Within r2SCAN, BiO4Ru in C2/c, #15 (at 600 kelvin) is found to have a median mean free path (MFP) of heat-conducting phonons of 5.4 nm, a median phonon group velocity (heat-carrying modes) of 2.1 km s⁻¹ and a median heat-carrier lifetime of 3.6 ps.
Electrons in BaCu2F2S2Sr in P4mm, #99 was studied in HSE06 with spin–orbit coupling, where its 900 K Seebeck coefficient when doped to 1e+18 carriers per cubic centimeter equals -617 μV/K, its 900 K Seebeck coefficient when doped to 1e+19 carriers per cubic centimeter equals -419 μV/K, its 900 K Seebeck coefficient when doped to 1e+20 carriers per cubic centimeter equals -224 μV/K and its 900 K Seebeck coefficient when doped to 1e+21 carriers per cubic centimeter equals -66 μV/K.
C6H15NO8 in P2_1, #4 was studied in r2SCAN (remark: signs depend on the cell's orientation), where its second harmonic generation (SHG) coefficient d22 equals -0.50 pm/V, its second harmonic generation (SHG) coefficient d14 equals 0.28 pm/V, its second harmonic generation (SHG) coefficient d16 equals -0.17 pm/V and its second harmonic generation (SHG) coefficient d23 equals 0.09 pm/V.
C3Cu2S3 in P-1, #2 (at 300 kelvin) was studied in r2SCAN, where its cutoff frequency for 50% of the phonon heat transport equals 53 cm⁻¹ and its cutoff frequency for 90% of the phonon heat transport equals 257 cm⁻¹.
Within r2SCAN, Mg3MoN3 in Cmcm, #63 (at 300 kelvin) is found to have a third- to second-order force ratio F_3/F_2 in percent at classical thermal displacements of 16, a Γ_4ph as a percentage of Γ_total for heat-carrying phonons of 5 and a percentage of lattice thermal conductivity from wave-like tunnelling of 4.
Within r2SCAN with spin–orbit coupling, electrons in Bi3ScSe6 in P21/m (remark: The undoped crystal's own electrons and holes change the coefficient by 10 μV/K or more up to 10¹⁹ per cm³ at 600 K and up to 10¹⁹ at 900 K, and the second set's often at heavier doping and lower temperature too. Those values hang on the gap, and on giving electrons and holes the same relaxation time. r2SCAN usually makes a gap too narrow. HSE06 gives these bands a gap of 0.56 eV) is found to have a 300 K Seebeck coefficient when doped to 1e+18 carriers per cubic centimeter of -476 μV/K, a 300 K Seebeck coefficient when doped to 1e+19 carriers per cubic centimeter of -286 μV/K, a 300 K Seebeck coefficient when doped to 1e+20 carriers per cubic centimeter of -122 μV/K and a 300 K Seebeck coefficient when doped to 1e+21 carriers per cubic centimeter of 0 μV/K.
Within r2SCAN, HfN2Sc2 in R-3m, #166 is found to have a net magnetization of 0.00 Bohr magnetons per atom.
Within r2SCAN+rVV10, Ba3BrGaS4 in Pnma, #62 is found to have a u_rms(S) along a at 298 K of 0.122 Å, a S rms displacement from equilibrium along b, ⟨u_b²⟩^(1/2), at 298 K of 0.116 Å, a r.m.s. amplitude of thermal vibration of S along the c-axis at T = 298 K of 0.122 Å, a u_rms(Br) along a at 298 K of 0.110 Å, a Br rms displacement from equilibrium along b, ⟨u_b²⟩^(1/2), at 298 K of 0.127 Å and a r.m.s. amplitude of thermal vibration of Br along the c-axis at T = 298 K of 0.123 Å.
Within r2SCAN and HSE06, GdO12Y7 in I2_12_12_1, #24 is found to have an optical dielectric constant of 3.53, an ionic dielectric constant of 9.18, a refractive index n of 1.88, a n_max − n_min of 0.000, a sub-bandgap reflectance of 0.093 and an α_el of 32.9 Å³ per formula unit.
TlIn5S6 in P21/m was studied in r2SCAN+rVV10 and r2SCAN, where its frequency of the strongest IR mode equals 250 cm⁻¹, its intensity of the strongest infrared line equals 605 km/mol, its total IR intensity equals 5275 km/mol and its highest polar longitudinal optical phonon frequency equals 331 cm⁻¹.
AgGaCr4Se8 in F-43m was studied in HSE06, where its optical dielectric constant equals 9.70, its refractive index n equals 3.12, its n_max − n_min equals 0.000, its sub-bandgap reflectance equals 0.264 and its α_el equals 53.6 Å³ per formula unit.
Within r2SCAN, Ba2MoO8W in I-4, #82 (at 600 kelvin) is found to have a phonon frequency below which 50% of the heat is carried for a grain size of 100 nm of 47 cm⁻¹ and a phonon frequency below which 90% of the heat is carried for a grain size of 100 nm of 291 cm⁻¹.
AgAuCl6Cs2 in I4/mmm, #139 (at 300 kelvin) was studied in r2SCAN+rVV10, where its cutoff frequency for 50% of the phonon heat transport equals 28 cm⁻¹ and its cutoff frequency for 90% of the phonon heat transport equals 70 cm⁻¹.
Ca3Al2As4 in C2/c was studied in r2SCAN with spin–orbit coupling, where its thermopower S (undoped, T = 900 K) equals 296 μV/K.
Within HSE06 with spin–orbit coupling, LaP7 in P2_1/c, #14 is found to have a S_undoped(900 K) with DOS scattering of -660 μV/K.
NiO6SbSr2 in I4/m, #87 (at 300 kelvin) was studied in r2SCAN+U, where its lattice thermal conductivity (k_L) equals 3.6 W/(m K), its k_L (no isotope scattering) equals 3.6 W/(m K), its κ_lat (grain size 100 nm) equals 2.9 W/(m K), its lattice thermal diffusivity equals 1.3 mm²/s, its volumetric heat capacity at constant volume equals 2.77 MJ/(m³ K) and its heat-capacity-weighted phonon–phonon linewidth in per cent of frequency equals 3.3.
FLiO4PV in P-1, #2 was studied in r2SCAN+U, where its u_rms(P) along a at 298 K equals 0.061 Å, its P rms displacement from equilibrium along b, ⟨u_b²⟩^(1/2), at 298 K equals 0.061 Å, its r.m.s. amplitude of thermal vibration of P along the c-axis at T = 298 K equals 0.076 Å, its u_rms(O) along a at 298 K equals 0.083 Å, its O rms displacement from equilibrium along b, ⟨u_b²⟩^(1/2), at 298 K equals 0.083 Å and its r.m.s. amplitude of thermal vibration of O along the c-axis at T = 298 K equals 0.099 Å.
DyNaSe2 in R-3m, #166 (at 300 kelvin) was studied in r2SCAN+rVV10, where its median mean free path (MFP) of heat-conducting phonons equals 19 nm, its median phonon group velocity (heat-carrying modes) equals 1.7 km s⁻¹ and its median heat-carrier lifetime equals 12 ps.
Within HSE06 with spin–orbit coupling, electrons in Mg5O6Zn in C2/m, #12 is found to have a 600 K Seebeck coefficient when doped to 1e+18 carriers per cubic centimeter of -447 μV/K, a 600 K Seebeck coefficient when doped to 1e+19 carriers per cubic centimeter of -253 μV/K and a 600 K Seebeck coefficient when doped to 1e+20 carriers per cubic centimeter of -93 μV/K.
Ti2Sn in P63/mmc (at 300 K) was studied in r2SCAN, where its cutoff frequency for 50% of the phonon heat transport equals 83 cm⁻¹ and its cutoff frequency for 90% of the phonon heat transport equals 218 cm⁻¹.
As2BaSr in P-62m, #189 was studied in r2SCAN+rVV10, where its 1D u_rms(Ba) at 298 K equals 0.103 Å, its 1D u_rms(Sr) at 298 K equals 0.109 Å and its 1D u_rms(As) at 298 K equals 0.110 Å.
Within r2SCAN, BaLaGaO4 in P212121 is found to have an optical dielectric constant of 4.04, an ionic dielectric constant of 17.4, a refractive index n of 2.01, a n_max − n_min of 0.027, a sub-bandgap reflectance of 0.113 and an α_el of 12.9 Å³ per formula unit.
B2BiO6Sc in R-3, #148 (at 600 kelvin) was studied in r2SCAN, where its third- to second-order force ratio F_3/F_2 in percent at classical thermal displacements equals 20, its Γ_4ph as a percentage of Γ_total for heat-carrying phonons equals 16 and its percentage of lattice thermal conductivity from wave-like tunnelling equals 27.
Within r2SCAN, La8O8Te3Se in P4/mmm (at 600 K) is found to have a median mean free path (MFP) of heat-conducting phonons of 6.0 nm, a median phonon group velocity (heat-carrying modes) of 2.3 km s⁻¹ and a median heat-carrier lifetime of 3.1 ps.
Cd2MgSe3 in Imm2, #44 (at 300 kelvin) was studied in r2SCAN+rVV10, where its median mean free path (MFP) of heat-conducting phonons equals 120 nm, its median phonon group velocity (heat-carrying modes) equals 1.9 km s⁻¹ and its median heat-carrier lifetime equals 67 ps.
Within r2SCAN+rVV10, K2MoS4 in Pnma, #62 is found to have a u_rms(S) along a at 298 K of 0.159 Å, a S rms displacement from equilibrium along b, ⟨u_b²⟩^(1/2), at 298 K of 0.177 Å and a r.m.s. amplitude of thermal vibration of S along the c-axis at T = 298 K of 0.181 Å.
Al2TeO6 in P42/mnm was studied in r2SCAN, where its Al–O nearest-neighbor distance equals 1.89 Å and its Te–O nearest-neighbor distance equals 1.92 Å.
ScWN3 in P21/m was studied in r2SCAN, where its 1D u_rms(Sc) at 298 K equals 0.071 Å, its 1D u_rms(W) at 298 K equals 0.063 Å and its 1D u_rms(N) at 298 K equals 0.080 Å.
Electrons in InAlN2 in Pna21 was studied in HSE06 with spin–orbit coupling, where its peak thermoelectric power factor per relaxation time at room temperature equals 2.0 ×10¹⁰ W/(m K² s), its peak thermoelectric power factor per relaxation time at 600 K equals 5.4 ×10¹⁰ W/(m K² s) and its peak thermoelectric power factor per relaxation time at 900 K equals 9.7 ×10¹⁰ W/(m K² s).
MnNaO4V in Pnma, #62 was studied in r2SCAN+U and HSE06, where its frequency of the strongest IR mode equals 736 cm⁻¹, its intensity of the strongest infrared line equals 1069 km/mol, its total IR intensity equals 4826 km/mol and its highest polar longitudinal optical phonon frequency equals 929 cm⁻¹.
Within HSE06 with spin–orbit coupling, electrons in Cd2PSb3Sn2 in C2, #5 is found to have a 600 K Seebeck coefficient when doped to 1e+18 carriers per cubic centimeter of -175 μV/K and a 600 K Seebeck coefficient when doped to 1e+19 carriers per cubic centimeter of -84 μV/K.
Within r2SCAN+rVV10, Pd2Se3 in Cmcm, #63 is found to have a u_rms(Pd) along a at 298 K of 0.106 Å, a Pd rms displacement from equilibrium along b, ⟨u_b²⟩^(1/2), at 298 K of 0.132 Å, a r.m.s. amplitude of thermal vibration of Pd along the c-axis at T = 298 K of 0.101 Å, a u_rms(Se) along a at 298 K of 0.112 Å, a Se rms displacement from equilibrium along b, ⟨u_b²⟩^(1/2), at 298 K of 0.125 Å and a r.m.s. amplitude of thermal vibration of Se along the c-axis at T = 298 K of 0.119 Å.